Computed values

one nitrogen atom introduced into the amorphous Ta4N structure, single cell, lowest-energy configuration, local environment Ta (2.08, 2.10, 2.22, 2.31, 2.39, 2.39 Å), no ZPE by PBEsol on rescaled r2SCAN geometries (remark: not checked against measurements; a learned potential made the glass) → absorption energy per atom at the most stable site relative to N2 gas -2.89 eV
hydroxylated α-Al2O3(1-102), with 4.1 terminal OH and 4.1 bridging OH per nm², after adsorbing 4.9 HF per nm², removal of one surface atom as H2O(g), lateral cell area of 1.22 nm² by HSE06//r2SCAN+rVV10 (remark: not checked against measurements; an upper bound; the starting surface has a lower form) → E_removal (easiest site found, any ligands from the surface) 0.55 eV
cubic Rh (rhodium metal) [#225], pair of substitutional manganese atoms on the Rh sublattice, 108-site supercell, pair separation 4.65 Å, ideal site separation 4.66 Å, 2 common host neighbors, antiparallel spins by r2SCAN meta-GGA (remark: not checked against measurements; this functional magnetizes the host in some of these cells, perhaps spuriously) → E(parallel) − E(this state) 0.026 eV
cubic RuAl (ruthenium aluminide) [#221], Cr diffusing by the vacancy mechanism, substitutional on the Ru site, paired with V_Ru by optB86b-vdW on r2SCAN geometries (remark: not checked against measurements; an upper bound; activation energies built on it missed their lab check) → barrier to long-range 3D migration 2.14 eV, highest saddle-point energy for solute jumps, relative to the most stable solute–vacancy pair 1.99 eV
adsorption structure of CHF3 on bare, non-hydroxylated m-HfO2(001), adsorbed as the whole molecule, 0.95 per square nanometre by r2SCAN+rVV10 (remark: the surface is metastable, as it has a lower form; a bond of the surface opens) → shortest interfacial F-Hf bond, adsorbate F to substrate Hf 2.35 Å, largest change in C–F bond distance upon adsorption 0.062 Å, largest change in C–H bond distance upon adsorption -0.004 Å
rutile germania [#136], Fe atom occupying a Ge lattice site, total magnetic moment 3 μB for q = +1 and 2 μB for q = 0 by DD-r2SCAN (remark: such values missed their lab check) → vertical emission energy for radiative capture of an electron by the defect in charge state +1 3.60 eV, vertical optical ionization energy, electron to the conduction band, initial charge state 0 4.90 eV, Eem for hole capture at q = 0 (vertical, if radiative) 0.10 eV, vertical absorption energy for exciting a valence band electron to the defect at charge +1 1.40 eV
O vacancy in the interfacial region of orthorhombic HfO2(100) on amorphous SiO2, orthorhombic HfO2, 5.7 Å from interface 2, Hf CN = 3 by HSE06 hybrid DFT (remark: one site in one model; this method missed its lab check) → offset ΔQ of the potential energy minima in the configuration coordinate diagram, 0/-2 6.9 amu^½ Å
rutile titania, Ir atom occupying a Ti lattice site, charge +3, spin 1, about D2h symmetry, nucleus: O with 3 Ti at 1.93 to 2.01 Å, 3.5 Å from the atom with the most spin, mean of 4 alike by PBEsol on HSE06 geometries (remark: the ground state is unsure) → ¹⁷O isotropic hyperfine coupling constant -0.35 MHz, anisotropic part b of the ¹⁷O hyperfine interaction (A∥ = a_iso + 2b) -1.16 MHz, atomic spin population (Voronoi partitioning) 0.014 electrons
interstitial hydrogen in amorphous indium silicon zinc oxide (In:Si:Zn = 3:1:2), 145-atom supercell, sample 1 by r2SCAN + transition-state theory (remark: a learned potential made the glass; not checked against measurements) → H/D diffusivity ratio, DH/DD, at 100 °C 1.1, H/D diffusivity ratio, DH/DD, at 200 °C 1.1, H/D diffusivity ratio, DH/DD, at 300 °C 1.2, H/D diffusivity ratio, DH/DD, at 400 °C 1.2
N replacing O near the interface of an amorphous Al2O3 layer on amorphous InGa3Zn2O8, within non-crystalline InGa3Zn2O8, 0.2 Å from interface no. 1 by HISS (remark: one site in one model; shallow levels aren't counted; a nearby site is lower; a lower state of another sort isn't counted; includes a wider rearrangement of the stack; a more oxidized form may be more stable) → most stable defect charge state with the Fermi energy at the amorphous InGa3Zn2O8 valence-band edge 5 e, equilibrium defect charge in the n-type limit, EF = EC of amorphous InGa3Zn2O8 -1 e
buckled-dimer Si0.5Ge0.5(100)p(2×2) surface without adsorbates, C atom (bonded to H and 2 C, and to Ge of the surface) of intact adsorbed RuCp2, surface coverage 0.82 nm⁻² by r2SCAN on r2SCAN+rVV10 geometries (remark: one random arrangement of the alloy; partly dissociated, with a bond stretched by over 18%) → Bader effective charge of carbon in the ground state -0.24 e, net Bader charge of the core-ionized carbon atom, core-hole charge included -1.09 e, Bader electrons gained by the adsorbate upon core-hole creation (overestimates the charge transfer) 0.55
β-ZrF4(100), ligand transfer F* + Al(C2H5)3 → C2H5* + AlF(C2H5)2, which hands C2H5 to a top Zr atom (originally bonded to 6 F), 1.54 nm² cell by RPBE//r2SCAN+rVV10 (remark: not checked against measurements) → reactant adsorption energy before reaction (negative means binding) 0.80 eV, final-state energy before desorption, relative to the separated reactants 0.38 eV, overall reaction energy for the lowest-energy surface structure found, separated reactants to separated products 0.38 eV
orthorhombic Si2CN4 (silicon carbodiimide nitride) [#41], Ru at an interstitial site by DD-RSH-CAM (remark: a lower state may be missing; this method missed its lab check on levels) → 300 K emission peak width (FWHM) for capture of a VBM hole by the 0 charge state 0.87 eV
Zn–S oxidation by Br2(aq) in ZnS modeled as the Zn(OH)(H2O)2-SH cluster, 3 additional explicit water molecules, 1 M etchant, stepwise oxidation by ωB97M-V/SMD//B3LYP-D4 (remark: this method missed its lab check; the change with temperature is unreliable; the metal has fewer neighbors than in many solids, so may react far more easily than its film; the metal may hold too few waters; ωB97M-V's barriers on metals are below measured ones) → Δ‡G at 80 °C (greatest increase from the reactants or any preceding local minimum) 51.2 kJ/mol, decadic logarithm of the Eyring–Polanyi rate per bond in s⁻¹ at 80 °C with etchant at 1 mol dm⁻³ 5.3
GaF3(01-12) at its fivefold site, ligand transfer F* + BCl3 → Cl* + BFCl2, which hands Cl to a top Ga atom (originally bonded to 5 F; already with 1 Cl in place of as many F), 2.01 nm² cell by rev-vdW-DF2//r2SCAN+rVV10 (remark: not checked against measurements; other bonds change too; the ligand ends on another atom) → reaction energy ΔE = E(separated products) − E(separated reactants) -0.95 eV, desorption energy of the volatile product -0.06 eV
rhombohedral ZnInGaO4 (indium gallium zinc oxide) [#160], Al at an interstitial site, modeled as ordered, 1 x 10^20 defects per cm^3 of charge +3, ignoring phonon scattering by free carriers, mean over all directions by HSE06 (partly with r2SCAN force constants) + T-matrix and Boltzmann transport (remark: the same calculation in r2SCAN missed its lab check on dopants that give free carriers; the defect's scattering is probably a little low; the real, disordered material conducts heat much less well) → lattice thermal conductivity (LTC) at T = 200 K 22.1 W/(m K), lattice thermal conductivity (LTC) at T = 400 K 11.6 W/(m K), lattice thermal conductivity (LTC) at T = 600 K 8.08 W/(m K)
activated complex in the gas-phase protolytic reaction between Al(C2H5)(OH)2 and H2O that yields Al(OH)3 and C2H6, singlet PES by ωB97X-D3(BJ) → imaginary frequency magnitude 1235 1/cm, internuclear distance R(Al–H) of the additional bond between the two reactant fragments 1.79 Å, Mayer bond order of the extra aluminum–hydrogen bond connecting the two reactant fragments 0.14, sum of Hirshfeld atomic charges Σq over the fragment from reactant 1 -0.05 e
cubic MgO (magnesia) [#225], B–Ga defect pair (B_Mg–Ga_Mg), charge 0, Cs symmetry, local vibrational mode: the 3rd highest of 3, mainly a stretch of Ga-B by RPBE at r2SCAN's lattice (remark: its lab check passed, but had no case like this; may lie within the host's longitudinal optical band) → harmonic wavenumber 705 1/cm
amorphous In-Ga-Zn oxide (In:Ga:Zn = 2:1:3), O atom (bonded to 1 Ga and 3 Zn; 3.04 Å from the defect) at an O vacancy (charge 0; the missing O was bonded to 1 In and 2 Zn; nearest metals Zn at 1.2 Å, In at 1.8 Å, Zn at 2.5 Å, Zn at 3.3 Å and Zn at 3.3 Å) by r2SCAN meta-GGA (remark: such values missed their lab check; a learned potential made the glass) → ¹⁷O quadrupole coupling C_Q (eQV_zz/h) -2.71 MHz, asymmetry ηQ of the quadrupole coupling tensor 0.52
non-crystalline In-Zn oxide of metal composition In:Zn = 1:1, O atom (bonded to 1 In and 2 Zn; 3.00 Å from the defect) at interstitial H (charge -1; as H on metal; nearest metals Zn at 1.6 Å, In at 2.0 Å, Zn at 2.4 Å, Zn at 2.7 Å and Zn at 3.1 Å) by r2SCAN meta-GGA (remark: such values missed their lab check; a learned potential made the glass; usually not the lowest form at this charge; includes a lasting rearrangement of the glass; the sign means little, as η is near 1) → ¹⁷O quadrupole coupling C_Q (eQV_zz/h) 1.62 MHz, asymmetry ηQ of the quadrupole coupling tensor 0.90
W replacing Zn near the interface of an amorphous HfO2 layer on amorphous InGaZn4O7, within non-crystalline HfO2, 0.3 Å from interface no. 1 by TASK (remark: one site in one model; one charge is only metastable; includes a wider rearrangement of the stack; the same calculation in HSE06 missed its lab check) → +4/+3 CTL referenced to the VBM of amorphous InGaZn4O7 2.34 eV, +3/+2 CTL referenced to the VBM of amorphous InGaZn4O7 2.88 eV
Ta(CH3)2Cl adsorbed on Al-terminated Al3Ta(110) precovered with 2.9 C2H5 per nm², 1.4 nm² cell by RPBE//rev-vdW-DF2 (remark: the same calculation in rev-vdW-DF2 missed its lab check on clean surfaces) → formation energy w.r.t. Ta(s) + CH4(g) + HCl(g) + H2(g) 1.31 eV, coverage-induced change in adsorption energy from the clean surface (positive if weaker) 0.34 eV
Pca2₁ ZrO2 with Ca on 6.25% and Mo on 6.25% of the cation sites, fully relaxed, one Zr28Ca2Mo2O64 SQS, uniform switching through the tetragonal P4_2/nmc structure by r2SCAN+rVV10 → saddle-point volume per cation site 34.30 Å³, theoretical bandgap energy (at the transition state) 2.4 eV
single Pt adatom on 4H-SiC(0001) with one H bonded to each top Si atom by transition-state theory on rev-vdW-DF2 with r2SCAN+rVV10's prefactor (remark: the same calculation in r2SCAN+rVV10 missed its lab check on barriers; it has partly or wholly broken a bond of the surface) → per-path rate constant for hopping in the lowest-barrier direction at 25 °C 1e+08 s⁻¹, per-path rate constant for hopping in the lowest-barrier direction at 100 °C 7.6e+08 s⁻¹, per-path rate constant for hopping in the lowest-barrier direction at 250 °C 7.3e+09 s⁻¹, per-path rate constant for hopping in the lowest-barrier direction at 400 °C 2.6e+10 s⁻¹